G0W0@ωB97X-D3(BJ)//ωB97X-D3(BJ) predicts that gaseous NbO2F (name: fluorodioxoniobium) (remark: not checked against measurements) has a negative of the energy of occupied level 7 relative to vacuum, counted from the highest, degenerate levels grouped of 15.3 eV, a negative of the energy of occupied level 8 relative to vacuum, counted from the highest, degenerate levels grouped of 15.9 eV, a negative of the energy of occupied level 9 relative to vacuum, counted from the highest, degenerate levels grouped of 27.5 eV and a negative of the energy of occupied level 10 relative to vacuum, counted from the highest, degenerate levels grouped of 35.7 eV.
G0W0@ωB97X-D3(BJ)//ωB97X-D3(BJ) predicts that gaseous Ru(OH)4 (name: tetrahydroxoruthenium) (remark: not checked against measurements) has a negative of the energy of occupied level 7 relative to vacuum, counted from the highest, degenerate levels grouped of 14.5 eV, a negative of the energy of occupied level 8 relative to vacuum, counted from the highest, degenerate levels grouped of 15.8 eV, a negative of the energy of occupied level 9 relative to vacuum, counted from the highest, degenerate levels grouped of 17.2 eV, a negative of the energy of occupied level 10 relative to vacuum, counted from the highest, degenerate levels grouped of 17.6 eV, a negative of the energy of occupied level 11 relative to vacuum, counted from the highest, degenerate levels grouped of 29.8 eV and a negative of the energy of occupied level 12 relative to vacuum, counted from the highest, degenerate levels grouped of 30.8 eV.
G0W0@ωB97X-D3(BJ)//ωB97X-D3(BJ) predicts that gaseous VO(OMe)2 (name: dimethoxooxovanadium) (remark: not checked against measurements) has a negative of the energy of occupied level 7 relative to vacuum, counted from the highest, degenerate levels grouped of 12.4 eV, a negative of the energy of occupied level 8 relative to vacuum, counted from the highest, degenerate levels grouped of 12.8 eV, a negative of the energy of occupied level 9 relative to vacuum, counted from the highest, degenerate levels grouped of 15.5 eV, a negative of the energy of occupied level 10 relative to vacuum, counted from the highest, degenerate levels grouped of 15.6 eV, a negative of the energy of occupied level 11 relative to vacuum, counted from the highest, degenerate levels grouped of 15.7 eV and a negative of the energy of occupied level 12 relative to vacuum, counted from the highest, degenerate levels grouped of 15.8 eV.
G0W0@ωB97X-D3(BJ)//ωB97X-D3(BJ) gives gaseous TiCpF2 (name: (cyclopentadienyl)difluorotitanium) (remark: not checked against measurements) a negative of the energy of occupied level 7 relative to vacuum, counted from the highest, degenerate levels grouped of 14.0 eV, a negative of the energy of occupied level 8 relative to vacuum, counted from the highest, degenerate levels grouped of 14.2 eV, a negative of the energy of occupied level 9 relative to vacuum, counted from the highest, degenerate levels grouped of 14.2 eV, a negative of the energy of occupied level 10 relative to vacuum, counted from the highest, degenerate levels grouped of 14.5 eV, a negative of the energy of occupied level 11 relative to vacuum, counted from the highest, degenerate levels grouped of 14.8 eV and a negative of the energy of occupied level 12 relative to vacuum, counted from the highest, degenerate levels grouped of 14.9 eV.
G0W0@ωB97X-D3(BJ)//ωB97X-D3(BJ) predicts that gaseous SiMe3(iPr) (name: isopropyltrimethylsilane) has a negative of the energy of occupied level 7 relative to vacuum, counted from the highest, degenerate levels grouped of 14.3 eV, a negative of the energy of occupied level 8 relative to vacuum, counted from the highest, degenerate levels grouped of 14.8 eV, a negative of the energy of occupied level 9 relative to vacuum, counted from the highest, degenerate levels grouped of 15.3 eV, a negative of the energy of occupied level 10 relative to vacuum, counted from the highest, degenerate levels grouped of 16.0 eV and a negative of the energy of occupied level 11 relative to vacuum, counted from the highest, degenerate levels grouped of 19.2 eV.
G0W0@ωB97X-D3(BJ)//ωB97X-D3(BJ) gives gaseous SiCpMe (name: (cyclopentadienyl)(methyl)silicon) a negative of the energy of occupied level 7 relative to vacuum, counted from the highest, degenerate levels grouped of 14.1 eV, a negative of the energy of occupied level 8 relative to vacuum, counted from the highest, degenerate levels grouped of 15.6 eV, a negative of the energy of occupied level 9 relative to vacuum, counted from the highest, degenerate levels grouped of 17.6 eV and a negative of the energy of occupied level 10 relative to vacuum, counted from the highest, degenerate levels grouped of 18.1 eV.
G0W0@ωB97X-D3(BJ)//ωB97X-D3(BJ) gives gaseous Rh(OAc)2 (name: bis(acetato)rhodium) (remark: not checked against measurements) a negative of the energy of occupied level 7 relative to vacuum, counted from the highest, degenerate levels grouped of 11.9 eV, a negative of the energy of occupied level 8 relative to vacuum, counted from the highest, degenerate levels grouped of 12.2 eV, a negative of the energy of occupied level 9 relative to vacuum, counted from the highest, degenerate levels grouped of 12.7 eV, a negative of the energy of occupied level 10 relative to vacuum, counted from the highest, degenerate levels grouped of 13.0 eV, a negative of the energy of occupied level 11 relative to vacuum, counted from the highest, degenerate levels grouped of 14.2 eV and a negative of the energy of occupied level 12 relative to vacuum, counted from the highest, degenerate levels grouped of 14.7 eV.
G0W0@ωB97X-D3(BJ)//ωB97X-D3(BJ) gives gaseous W(OH)4 (name: tetrahydroxotungsten) (remark: not checked against measurements) a negative of the energy of occupied level 7 relative to vacuum, counted from the highest, degenerate levels grouped of 14.2 eV, a negative of the energy of occupied level 8 relative to vacuum, counted from the highest, degenerate levels grouped of 16.2 eV, a negative of the energy of occupied level 9 relative to vacuum, counted from the highest, degenerate levels grouped of 16.6 eV, a negative of the energy of occupied level 10 relative to vacuum, counted from the highest, degenerate levels grouped of 18.2 eV, a negative of the energy of occupied level 11 relative to vacuum, counted from the highest, degenerate levels grouped of 30.4 eV and a negative of the energy of occupied level 12 relative to vacuum, counted from the highest, degenerate levels grouped of 30.9 eV.
G0W0@ωB97X-D3(BJ)//ωB97X-D3(BJ) predicts that gaseous B(NMe2)2 (name: bis(dimethylamido)boron) (remark: not checked against measurements) has a negative of the energy of occupied level 7 relative to vacuum, counted from the highest, degenerate levels grouped of 13.2 eV, a negative of the energy of occupied level 8 relative to vacuum, counted from the highest, degenerate levels grouped of 13.9 eV, a negative of the energy of occupied level 9 relative to vacuum, counted from the highest, degenerate levels grouped of 15.0 eV, a negative of the energy of occupied level 10 relative to vacuum, counted from the highest, degenerate levels grouped of 15.5 eV, a negative of the energy of occupied level 11 relative to vacuum, counted from the highest, degenerate levels grouped of 15.7 eV and a negative of the energy of occupied level 12 relative to vacuum, counted from the highest, degenerate levels grouped of 16.2 eV.
G0W0@ωB97X-D3(BJ)//ωB97X-D3(BJ) predicts that gaseous SiCl2(NMe2) (name: dichloro(dimethylamido)silicon) (remark: not checked against measurements) has a negative of the energy of occupied level 7 relative to vacuum, counted from the highest, degenerate levels grouped of 12.7 eV, a negative of the energy of occupied level 8 relative to vacuum, counted from the highest, degenerate levels grouped of 13.0 eV, a negative of the energy of occupied level 9 relative to vacuum, counted from the highest, degenerate levels grouped of 13.4 eV, a negative of the energy of occupied level 10 relative to vacuum, counted from the highest, degenerate levels grouped of 13.8 eV, a negative of the energy of occupied level 11 relative to vacuum, counted from the highest, degenerate levels grouped of 13.8 eV and a negative of the energy of occupied level 12 relative to vacuum, counted from the highest, degenerate levels grouped of 13.8 eV.
G0W0@ωB97X-D3(BJ)//ωB97X-D3(BJ) predicts that gaseous WCl4 (name: tungsten tetrachloride) (remark: not checked against measurements) has a negative of the energy of occupied level 7 relative to vacuum, counted from the highest, degenerate levels grouped of 14.6 eV, a negative of the energy of occupied level 8 relative to vacuum, counted from the highest, degenerate levels grouped of 25.1 eV and a negative of the energy of occupied level 9 relative to vacuum, counted from the highest, degenerate levels grouped of 25.5 eV.
G0W0@ωB97X-D3(BJ)//ωB97X-D3(BJ) gives gaseous Ru(CO)4(PF3) (name: tetracarbonyl(trifluorophosphine)ruthenium) (remark: not checked against measurements) a negative of the energy of occupied level 7 relative to vacuum, counted from the highest, degenerate levels grouped of 15.8 eV, a negative of the energy of occupied level 8 relative to vacuum, counted from the highest, degenerate levels grouped of 16.0 eV, a negative of the energy of occupied level 9 relative to vacuum, counted from the highest, degenerate levels grouped of 16.2 eV, a negative of the energy of occupied level 10 relative to vacuum, counted from the highest, degenerate levels grouped of 16.4 eV, a negative of the energy of occupied level 11 relative to vacuum, counted from the highest, degenerate levels grouped of 16.6 eV and a negative of the energy of occupied level 12 relative to vacuum, counted from the highest, degenerate levels grouped of 17.0 eV.
G0W0@ωB97X-D3(BJ)//ωB97X-D3(BJ) predicts that gaseous CuCl(NCMe) (name: (acetonitrile)chlorocopper) (remark: not checked against measurements) has a negative of the energy of occupied level 7 relative to vacuum, counted from the highest, degenerate levels grouped of 17.0 eV, a negative of the energy of occupied level 8 relative to vacuum, counted from the highest, degenerate levels grouped of 17.5 eV, a negative of the energy of occupied level 9 relative to vacuum, counted from the highest, degenerate levels grouped of 19.0 eV, a negative of the energy of occupied level 10 relative to vacuum, counted from the highest, degenerate levels grouped of 22.2 eV, a negative of the energy of occupied level 11 relative to vacuum, counted from the highest, degenerate levels grouped of 26.5 eV and a negative of the energy of occupied level 12 relative to vacuum, counted from the highest, degenerate levels grouped of 30.7 eV.
G0W0@ωB97X-D3(BJ)//ωB97X-D3(BJ) gives gaseous Si2H5Cl (name: chlorodisilane) a negative of the energy of occupied level 7 relative to vacuum, counted from the highest, degenerate levels grouped of 13.8 eV, a negative of the energy of occupied level 8 relative to vacuum, counted from the highest, degenerate levels grouped of 17.3 eV and a negative of the energy of occupied level 9 relative to vacuum, counted from the highest, degenerate levels grouped of 18.9 eV.
G0W0@ωB97X-D3(BJ)//ωB97X-D3(BJ) predicts that gaseous TiCl(OMe) (name: chloro(methoxo)titanium) (remark: not checked against measurements) has a negative of the energy of occupied level 7 relative to vacuum, counted from the highest, degenerate levels grouped of 15.8 eV, a negative of the energy of occupied level 8 relative to vacuum, counted from the highest, degenerate levels grouped of 22.2 eV, a negative of the energy of occupied level 9 relative to vacuum, counted from the highest, degenerate levels grouped of 23.6 eV and a negative of the energy of occupied level 10 relative to vacuum, counted from the highest, degenerate levels grouped of 30.5 eV.
G0W0@ωB97X-D3(BJ)//ωB97X-D3(BJ) predicts that gaseous AsH2Ph (name: phenylarsine) has a negative of the energy of occupied level 7 relative to vacuum, counted from the highest, degenerate levels grouped of 13.7 eV, a negative of the energy of occupied level 8 relative to vacuum, counted from the highest, degenerate levels grouped of 14.6 eV, a negative of the energy of occupied level 9 relative to vacuum, counted from the highest, degenerate levels grouped of 15.4 eV, a negative of the energy of occupied level 10 relative to vacuum, counted from the highest, degenerate levels grouped of 17.1 eV, a negative of the energy of occupied level 11 relative to vacuum, counted from the highest, degenerate levels grouped of 19.0 eV and a negative of the energy of occupied level 12 relative to vacuum, counted from the highest, degenerate levels grouped of 19.8 eV.
G0W0@ωB97X-D3(BJ)//ωB97X-D3(BJ) gives gaseous MoMe3 (name: trimethylmolybdenum) (remark: not checked against measurements) a negative of the energy of occupied level 7 relative to vacuum, counted from the highest, degenerate levels grouped of 13.5 eV, a negative of the energy of occupied level 8 relative to vacuum, counted from the highest, degenerate levels grouped of 13.8 eV and a negative of the energy of occupied level 9 relative to vacuum, counted from the highest, degenerate levels grouped of 21.4 eV.
G0W0@ωB97X-D3(BJ)//ωB97X-D3(BJ) predicts that gaseous [CuF]2 (name: copper monofluoride dimer) (remark: not checked against measurements) has a negative of the energy of occupied level 7 relative to vacuum, counted from the highest, degenerate levels grouped of 12.3 eV, a negative of the energy of occupied level 8 relative to vacuum, counted from the highest, degenerate levels grouped of 12.3 eV, a negative of the energy of occupied level 9 relative to vacuum, counted from the highest, degenerate levels grouped of 12.8 eV, a negative of the energy of occupied level 10 relative to vacuum, counted from the highest, degenerate levels grouped of 14.8 eV, a negative of the energy of occupied level 11 relative to vacuum, counted from the highest, degenerate levels grouped of 15.5 eV and a negative of the energy of occupied level 12 relative to vacuum, counted from the highest, degenerate levels grouped of 33.0 eV.
G0W0@ωB97X-D3(BJ)//ωB97X-D3(BJ) predicts that gaseous WH2Cl4 (name: tetrachlorodihydridotungsten) (remark: not checked against measurements) has a negative of the energy of occupied level 7 relative to vacuum, counted from the highest, degenerate levels grouped of 13.9 eV, a negative of the energy of occupied level 8 relative to vacuum, counted from the highest, degenerate levels grouped of 14.2 eV, a negative of the energy of occupied level 9 relative to vacuum, counted from the highest, degenerate levels grouped of 14.2 eV, a negative of the energy of occupied level 10 relative to vacuum, counted from the highest, degenerate levels grouped of 15.1 eV, a negative of the energy of occupied level 11 relative to vacuum, counted from the highest, degenerate levels grouped of 15.5 eV and a negative of the energy of occupied level 12 relative to vacuum, counted from the highest, degenerate levels grouped of 25.1 eV.
G0W0@ωB97X-D3(BJ)//ωB97X-D3(BJ) predicts that gaseous Fe(CO)(NO) (name: carbonyl(nitrosyl)iron) (remark: not checked against measurements; spin-contaminated) has a negative of the energy of occupied level 7 relative to vacuum, counted from the highest, degenerate levels grouped of 9.9 eV, a negative of the energy of occupied level 8 relative to vacuum, counted from the highest, degenerate levels grouped of 10.7 eV, a negative of the energy of occupied level 9 relative to vacuum, counted from the highest, degenerate levels grouped of 14.1 eV, a negative of the energy of occupied level 10 relative to vacuum, counted from the highest, degenerate levels grouped of 14.1 eV, a negative of the energy of occupied level 11 relative to vacuum, counted from the highest, degenerate levels grouped of 15.3 eV and a negative of the energy of occupied level 12 relative to vacuum, counted from the highest, degenerate levels grouped of 15.7 eV.
G0W0@ωB97X-D3(BJ)//ωB97X-D3(BJ) gives gaseous MoF3 (name: molybdenum trifluoride) (remark: not checked against measurements) a negative of the energy of occupied level 7 relative to vacuum, counted from the highest, degenerate levels grouped of 16.8 eV, a negative of the energy of occupied level 8 relative to vacuum, counted from the highest, degenerate levels grouped of 36.1 eV and a negative of the energy of occupied level 9 relative to vacuum, counted from the highest, degenerate levels grouped of 36.7 eV.
G0W0@ωB97X-D3(BJ)//ωB97X-D3(BJ) gives gaseous TiFCl2 (name: dichlorofluorotitanium) (remark: not checked against measurements) a negative of the energy of occupied level 7 relative to vacuum, counted from the highest, degenerate levels grouped of 15.7 eV, a negative of the energy of occupied level 8 relative to vacuum, counted from the highest, degenerate levels grouped of 16.2 eV, a negative of the energy of occupied level 9 relative to vacuum, counted from the highest, degenerate levels grouped of 24.8 eV and a negative of the energy of occupied level 10 relative to vacuum, counted from the highest, degenerate levels grouped of 36.2 eV.
G0W0@ωB97X-D3(BJ)//ωB97X-D3(BJ) gives gaseous MoBr2(CO)2 (name: dibromodicarbonylmolybdenum) (remark: not checked against measurements) a negative of the energy of occupied level 7 relative to vacuum, counted from the highest, degenerate levels grouped of 11.7 eV, a negative of the energy of occupied level 8 relative to vacuum, counted from the highest, degenerate levels grouped of 11.9 eV, a negative of the energy of occupied level 9 relative to vacuum, counted from the highest, degenerate levels grouped of 12.3 eV, a negative of the energy of occupied level 10 relative to vacuum, counted from the highest, degenerate levels grouped of 12.6 eV, a negative of the energy of occupied level 11 relative to vacuum, counted from the highest, degenerate levels grouped of 12.8 eV and a negative of the energy of occupied level 12 relative to vacuum, counted from the highest, degenerate levels grouped of 15.8 eV.
G0W0@ωB97X-D3(BJ)//ωB97X-D3(BJ) gives gaseous Ti(vinyl)4 (name: tetravinyltitanium) (remark: not checked against measurements) a negative of the energy of occupied level 7 relative to vacuum, counted from the highest, degenerate levels grouped of 13.9 eV, a negative of the energy of occupied level 8 relative to vacuum, counted from the highest, degenerate levels grouped of 15.1 eV, a negative of the energy of occupied level 9 relative to vacuum, counted from the highest, degenerate levels grouped of 15.6 eV, a negative of the energy of occupied level 10 relative to vacuum, counted from the highest, degenerate levels grouped of 18.4 eV, a negative of the energy of occupied level 11 relative to vacuum, counted from the highest, degenerate levels grouped of 18.6 eV and a negative of the energy of occupied level 12 relative to vacuum, counted from the highest, degenerate levels grouped of 23.7 eV.
G0W0@ωB97X-D3(BJ)//ωB97X-D3(BJ) predicts that gaseous MoO2(NEt2) (name: (diethylamido)dioxomolybdenum) (remark: not checked against measurements) has a negative of the energy of occupied level 7 relative to vacuum, counted from the highest, degenerate levels grouped of 12.9 eV, a negative of the energy of occupied level 8 relative to vacuum, counted from the highest, degenerate levels grouped of 12.9 eV, a negative of the energy of occupied level 9 relative to vacuum, counted from the highest, degenerate levels grouped of 13.2 eV, a negative of the energy of occupied level 10 relative to vacuum, counted from the highest, degenerate levels grouped of 13.3 eV, a negative of the energy of occupied level 11 relative to vacuum, counted from the highest, degenerate levels grouped of 13.6 eV and a negative of the energy of occupied level 12 relative to vacuum, counted from the highest, degenerate levels grouped of 13.8 eV.
G0W0@ωB97X-D3(BJ)//ωB97X-D3(BJ) predicts that gaseous W(C6H6)(CO)2 (name: (benzene)dicarbonyltungsten) (remark: not checked against measurements) has a negative of the energy of occupied level 7 relative to vacuum, counted from the highest, degenerate levels grouped of 15.0 eV, a negative of the energy of occupied level 8 relative to vacuum, counted from the highest, degenerate levels grouped of 15.3 eV, a negative of the energy of occupied level 9 relative to vacuum, counted from the highest, degenerate levels grouped of 15.5 eV, a negative of the energy of occupied level 10 relative to vacuum, counted from the highest, degenerate levels grouped of 16.5 eV, a negative of the energy of occupied level 11 relative to vacuum, counted from the highest, degenerate levels grouped of 17.6 eV and a negative of the energy of occupied level 12 relative to vacuum, counted from the highest, degenerate levels grouped of 17.8 eV.
G0W0@ωB97X-D3(BJ)//ωB97X-D3(BJ) predicts that gaseous 1-C4H8 (name: 1-butene) has a negative of the energy of occupied level 7 relative to vacuum, counted from the highest, degenerate levels grouped of 15.7 eV, a negative of the energy of occupied level 8 relative to vacuum, counted from the highest, degenerate levels grouped of 16.4 eV and a negative of the energy of occupied level 9 relative to vacuum, counted from the highest, degenerate levels grouped of 18.3 eV.
G0W0@ωB97X-D3(BJ)//ωB97X-D3(BJ) gives gaseous Pt(acac) (name: (acetylacetonato)platinum) (remark: not checked against measurements) a negative of the energy of occupied level 7 relative to vacuum, counted from the highest, degenerate levels grouped of 9.1 eV, a negative of the energy of occupied level 8 relative to vacuum, counted from the highest, degenerate levels grouped of 9.2 eV, a negative of the energy of occupied level 9 relative to vacuum, counted from the highest, degenerate levels grouped of 9.3 eV, a negative of the energy of occupied level 10 relative to vacuum, counted from the highest, degenerate levels grouped of 10.8 eV, a negative of the energy of occupied level 11 relative to vacuum, counted from the highest, degenerate levels grouped of 11.3 eV and a negative of the energy of occupied level 12 relative to vacuum, counted from the highest, degenerate levels grouped of 11.6 eV.
G0W0@ωB97X-D3(BJ)//ωB97X-D3(BJ) gives gaseous CrF4 (name: chromium tetrafluoride) (remark: not checked against measurements) a negative of the energy of occupied level 7 relative to vacuum, counted from the highest, degenerate levels grouped of 18.0 eV and a negative of the energy of occupied level 8 relative to vacuum, counted from the highest, degenerate levels grouped of 37.2 eV.
G0W0@ωB97X-D3(BJ)//ωB97X-D3(BJ) predicts that gaseous GeFBr2 (name: dibromofluorogermyl radical) (remark: not checked against measurements) has a negative of the energy of occupied level 7 relative to vacuum, counted from the highest, degenerate levels grouped of 13.2 eV, a negative of the energy of occupied level 8 relative to vacuum, counted from the highest, degenerate levels grouped of 15.0 eV, a negative of the energy of occupied level 9 relative to vacuum, counted from the highest, degenerate levels grouped of 15.4 eV, a negative of the energy of occupied level 10 relative to vacuum, counted from the highest, degenerate levels grouped of 15.5 eV, a negative of the energy of occupied level 11 relative to vacuum, counted from the highest, degenerate levels grouped of 18.2 eV and a negative of the energy of occupied level 12 relative to vacuum, counted from the highest, degenerate levels grouped of 18.6 eV.
G0W0@ωB97X-D3(BJ)//ωB97X-D3(BJ) gives gaseous BCl2(NEtMe) (name: dichloro(ethylmethylamino)borane) a negative of the energy of occupied level 7 relative to vacuum, counted from the highest, degenerate levels grouped of 13.3 eV, a negative of the energy of occupied level 8 relative to vacuum, counted from the highest, degenerate levels grouped of 13.8 eV, a negative of the energy of occupied level 9 relative to vacuum, counted from the highest, degenerate levels grouped of 14.5 eV, a negative of the energy of occupied level 10 relative to vacuum, counted from the highest, degenerate levels grouped of 14.9 eV, a negative of the energy of occupied level 11 relative to vacuum, counted from the highest, degenerate levels grouped of 15.7 eV and a negative of the energy of occupied level 12 relative to vacuum, counted from the highest, degenerate levels grouped of 16.1 eV.
G0W0@ωB97X-D3(BJ)//ωB97X-D3(BJ) predicts that gaseous Rh(hfac)(C2H4)2 (name: bis(ethylene)(hexafluoroacetylacetonato)rhodium) (remark: not checked against measurements) has a negative of the energy of occupied level 7 relative to vacuum, counted from the highest, degenerate levels grouped of 11.3 eV, a negative of the energy of occupied level 8 relative to vacuum, counted from the highest, degenerate levels grouped of 11.9 eV, a negative of the energy of occupied level 9 relative to vacuum, counted from the highest, degenerate levels grouped of 12.4 eV, a negative of the energy of occupied level 10 relative to vacuum, counted from the highest, degenerate levels grouped of 12.7 eV, a negative of the energy of occupied level 11 relative to vacuum, counted from the highest, degenerate levels grouped of 13.6 eV and a negative of the energy of occupied level 12 relative to vacuum, counted from the highest, degenerate levels grouped of 14.0 eV.